Calculated properties

r²SCAN gives Zr6CO(10-11) (P-31c) (Zr termination above O) a workfunction of 3.30 eV.
r²SCAN predicts that Cu3Nb(PO4)4(011) (Pm) (O termination above O and P) has a workfunction of 6.94 eV.
r²SCAN predicts that Sr3TiRuO7(101) (I4mm) (Sr termination above O, Sr, O and RuO) has a workfunction of 2.02 eV.
r²SCAN predicts that the (110) surface of YbNi4Au (F-43m) (ending in half a plane of Ni over YbNi2Au) has a workfunction of 3.76 eV.